Within r2SCAN, a neutral Mn vacancy in YMnBi2 (P4/nmm) is found to have a change of the net moment by a vacancy of 3.78 μB.